First-principles data

hybrid DFT (HSE06) run on Ni5PbGe in P4/mmm finished: lowest Γ-point phonon frequency excluding acoustic modes (imaginary reported as negative) = 94.16 1/cm
PET-MAD-S 1.6 (machine-learned potential) run on Y5HfZn6 in Immm finished: lowest Γ-point phonon frequency excluding acoustic modes (imaginary reported as negative) = 48.84 1/cm
DFT-LDA run on ordered Si0.5Ge0.25Sn0.25 in Pmm2, +4.5% isotropic strain within the (001) plane finished: lowest Γ-point phonon frequency excluding acoustic modes (imaginary reported as negative) = 79.26 1/cm
EAM (force field) run on TiCu6Al in Pmm2 (remark: doubtful: it relaxed to a cell whose proportions differ from the given one's by over 8%) finished: lowest Γ-point phonon frequency excluding acoustic modes (imaginary reported as negative) = 67.03 1/cm
DFT (PBEsol) run on KSnP in P63mc finished: lowest Γ-point phonon frequency excluding acoustic modes (imaginary reported as negative) = 41.59 1/cm
DFT (PBEsol) run on ordered Cu2Cd0.5Hg0.5Br4 in Amm2 finished: lowest Γ-point phonon frequency excluding acoustic modes (imaginary reported as negative) = 22.09 1/cm, strong-absorption edge at α = 10 × 10⁴ cm⁻¹ = 1.750 eV, reflectance at 589 nm = 15.80 %, index of refraction n for 589 nm light = 2.141, extinction coefficient κ (λ = 589 nm) = 0.553, index of refraction n for 193 nm light = 2.317
DFT (r2SCAN) run on Mg3Cd3S4Se2 in P3m1 finished: lowest Γ-point phonon frequency excluding acoustic modes (imaginary reported as negative) = 26.66 1/cm
PET-MAD-S 1.6+D3(BJ) (machine-learned potential) run on C2H6N4Se2 in P21/c, at 3 GPa finished: lowest Γ-point phonon frequency excluding acoustic modes (imaginary reported as negative) = 69.81 1/cm
DFT (PBEsol) run on Hf2VW3 in P4/mmm finished: lowest Γ-point phonon frequency excluding acoustic modes (imaginary reported as negative) = 49.58 1/cm
MACE-MPA-0 (machine-learned potential) run on ScTiCu4Ga2 in P4/mmm finished: lowest Γ-point phonon frequency excluding acoustic modes (imaginary reported as negative) = -45.75 1/cm
PET-OMat-S (machine-learned potential) run on Ag3Ga2FeSeS5 in P1 finished: lowest Γ-point phonon frequency excluding acoustic modes (imaginary reported as negative) = 33.93 1/cm
PET-MAD-S 1.6 (machine-learned potential) run on PdSiTe in Pca21 finished: lowest Γ-point phonon frequency excluding acoustic modes (imaginary reported as negative) = 85.72 1/cm
PET-MAD-S 1.6 (machine-learned potential) run on ordered CuAl0.5Ga0.5S0.5Se1.5 in P1 finished: lowest Γ-point phonon frequency excluding acoustic modes (imaginary reported as negative) = 60.28 1/cm
PET-OMAD-S (machine-learned potential) run on Ba3Sr3Zn2CdGe3 in Imm2 finished: lowest Γ-point phonon frequency excluding acoustic modes (imaginary reported as negative) = 30.65 1/cm
DFT (PBEsol) run on Rh2Sn3Pb in Fmm2 finished: lowest Γ-point phonon frequency excluding acoustic modes (imaginary reported as negative) = 83.91 1/cm
SevenNet-0 (machine-learned potential) run on Cs3RhF6 in C2/m finished: lowest Γ-point phonon frequency excluding acoustic modes (imaginary reported as negative) = 23.98 1/cm